Computed values

Formula & Case & Theory & Remark & Result \\
\hline
a parallel bilayer of BN in Ab Bc stacking & at -2% biaxial strain, sites lettered from the bottom, anions in capitals & optB86b-vdW & not checked against measurements & out-of-plane potential difference (top minus bottom, in vacuum) 126.1 mV; interlayer shear mode frequency in the rigid-layer approximation 34.8 cm-1; rigid-layer breathing mode frequency 88.1 cm-1; average electrostatic potential at the top-layer atoms relative to the bottom-layer atoms 122.4 mV \\
stack of MoSe2, MoSe2 and WSe2 (bottom to top) in AbA BcB CbC stacking & sites lettered from the bottom, anions in capitals, strained to a common lattice & HSE06-D3(BJ) on r²SCAN+rVV10 geometries & not checked against measurements & out-of-plane potential difference (top minus bottom, in vacuum) -19.9 mV; out-of-plane 2D polarization (positive upward) -0.176 pC/m \\
an antiparallel bilayer of CdI2-type CaCl2 on InSe midway between AbbA BaC and AbbA CbA stacking & sites lettered from the bottom, anions in capitals, strained to a common lattice & rev-vdW-DF2 & not checked against measurements & out-of-plane potential difference (top minus bottom, in vacuum) 89.1 mV \\
1L MoSSe (Se-Mo-S, Se side down) on 1L WSe$_2$ in the AbA CbC configuration & sites lettered from the bottom, anions in capitals, strained to a common lattice & optB86b-vdW & not checked against measurements & out-of-plane potential difference (top minus bottom, in vacuum) -769.7 mV; interlayer shear mode frequency in the rigid-layer approximation 10.8 cm-1; rigid-layer breathing mode frequency 26.3 cm-1 \\
3R-stacked bilayer WSe$_2$ (AbA BcB) & at -1% biaxial strain, sites lettered from the bottom, anions in capitals & rev-vdW-DF2 & not checked against measurements & out-of-plane potential difference (top minus bottom, in vacuum) -49.3 mV; interlayer shear mode frequency in the rigid-layer approximation 14.7 cm-1; rigid-layer breathing mode frequency 25.3 cm-1; energy splitting of the two highest occupied bands at K 57 meV; average electrostatic potential at the top-layer atoms relative to the bottom-layer atoms -47.1 mV \\
bilayer of WSSe (S-W-Se from the bottom) on MoSSe (Se-Mo-S from the bottom) midway between AbA BcB and AbA CaC stacking & sites lettered from the bottom, anions in capitals, strained to a common lattice & optB86b-vdW & not checked against measurements & out-of-plane potential difference (top minus bottom, in vacuum) 12.9 mV \\
a stack of MoS2, WS2 and WS2 (bottom to top) in AbA CaC AbA stacking & sites lettered from the bottom, anions in capitals, strained to a common lattice & HSE06-D3(BJ) on r²SCAN+rVV10 geometries & not checked against measurements & out-of-plane potential difference (top minus bottom, in vacuum) 25.6 mV; out-of-plane 2D polarization (positive upward) 0.227 pC/m \\
AbA BaB configuration of single-layer MoSSe atop single-layer MoSe$_2$ with the Se face of the Se-Mo-S sandwich in contact & sites lettered from the bottom, anions in capitals, strained to a common lattice & optB86b-vdW & not checked against measurements & out-of-plane potential difference (top minus bottom, in vacuum) -744.1 mV; interlayer shear mode frequency in the rigid-layer approximation 19.2 cm-1; rigid-layer breathing mode frequency 32.0 cm-1 \\
bilayer of H-WSTe (S-W-Te from the bottom) on WSe2 midway between AbA BaB and AbA CbC stacking & sites lettered from the bottom, anions in capitals, strained to a common lattice & rev-vdW-DF2 & not checked against measurements & out-of-plane potential difference (top minus bottom, in vacuum) 1335.6 mV \\
parallel bilayer of PtS2 on H-MoTe2 in AbA CaB stacking & sites lettered from the bottom, anions in capitals, strained to a common lattice & rev-vdW-DF2 & not checked against measurements & out-of-plane potential difference (top minus bottom, in vacuum) -277.4 mV; interlayer shear mode frequency in the rigid-layer approximation 16.2 cm-1; rigid-layer breathing mode frequency 27.2 cm-1 \\
bilayer of GaSe-type Ga2SSe (Se-Ga-Ga-S from the bottom) on H-MoTe2 midway between AbA BaaB and AbA CbbC stacking & sites lettered from the bottom, anions in capitals, strained to a common lattice & optB86b-vdW & not checked against measurements & out-of-plane potential difference (top minus bottom, in vacuum) -220.1 mV \\
stack of α-In2Se3 (fourfold side up), α-In2Se3 (fourfold side down) and α-In2Se3 (fourfold side down) (bottom to top) in AcBbA CbBaC AbBcA stacking & sites lettered from the bottom, anions in capitals & LDA & not checked against measurements; rough, as the gap is nearly or fully closed & out-of-plane potential difference (top minus bottom, in vacuum) -735.7 mV; out-of-plane 2D polarization (positive upward) -6.514 pC/m \\